{"compound": "formation of Ti(NH₂)* and CH₃CH(CH₃)O* from Ti(CH₃CH(CH₃)O)(NH₂)* on TiN(100) terminated by both N and Ti atoms", "method": "rev-vdW-DF2", "remark": "the saddle has no imaginary mode on a rigid slab", "dTS(Ti-O), breaking bond [Å]": 3.79, "total net Bader charge of the adsorbed species in the TS geometry [e]": -0.03, "zero-point energy correction to the forward activation energy [eV]": -0.02}